Simulation summary

AuCu₅ (Cm) by r2SCAN => colour CIELAB (L*) 85, colour CIELAB (a*) 0.00, colour CIELAB (b*) 5, colour CIELAB (C*) 5
Co2Zn11 (I-43m) by r2SCAN => colour CIELAB (L*) 82, colour CIELAB (a*) 1, colour CIELAB (b*) -1, colour CIELAB (C*) 2
Hf5CuPb3 (P63/mcm) by r2SCAN => colour CIELAB (L*) 75, colour CIELAB (a*) -2, colour CIELAB (b*) 1, colour CIELAB (C*) 2
MnCrNbTa (P4mm) by r2SCAN => colour CIELAB (L*) 80, colour CIELAB (a*) 0.00, colour CIELAB (b*) -3, colour CIELAB (C*) 3
SnAu₃Pd₄ (I4/mmm) by r2SCAN => colour CIELAB (L*) 81, colour CIELAB (a*) 0.00, colour CIELAB (b*) 5, colour CIELAB (C*) 5
GaMg₃Ca₂ (Cm) by r2SCAN => colour CIELAB (L*) 86, colour CIELAB (a*) 5, colour CIELAB (b*) 0.00, colour CIELAB (C*) 5
GaRu₂Ge (P4/mmm) by r2SCAN => colour CIELAB (L*) 70, colour CIELAB (a*) -4, colour CIELAB (b*) -10, colour CIELAB (C*) 11
ordered Ta₂Ge₀.₅Si₀.₅ (P4/mcc) by r2SCAN => colour CIELAB (L*) 77, colour CIELAB (a*) -1, colour CIELAB (b*) 0.00, colour CIELAB (C*) 1